[r²SCAN] YIrGe₂ (Immm): wavelength of the reflectance dip = 670 nm, reflectance at the dip = 41 %
[r²SCAN+U+rVV10] Mn₂H₂I₇ (P1): net magnetization = 0.30 T, spin polarization at the Fermi level = 100 %
[r²SCAN] LaCuGe (P6̄m2): mean net atomic charge of La from Bader analysis = 1.54 e, mean net atomic charge of Cu from Bader analysis = -0.46 e, mean net atomic charge of Ge from Bader analysis = -1.08 e
[HSE06] Cu3Mg(OH)6Cl2 (R-3m): size of the largest magnetic moment inside any copper atomic sphere = 0.77 μB